Simulation summary

NdNiGa2 [Cmmm] by DFT-r2SCAN → heat of formation -0.69 eV per atom
MgGaIO6 [P312] by r²SCAN+rVV10 → heat of formation -1.39 eV per atom
TmCuO2 [P63/mmc] by DFT-r2SCAN → heat of formation -2.68 eV per atom
BaCO3 [R3m] by DFT-r2SCAN → heat of formation -2.43 eV per atom [measured: BaCO3 (witherite, Pnma): formation enthalpy = -1216.3 kJ/mol (298 K)]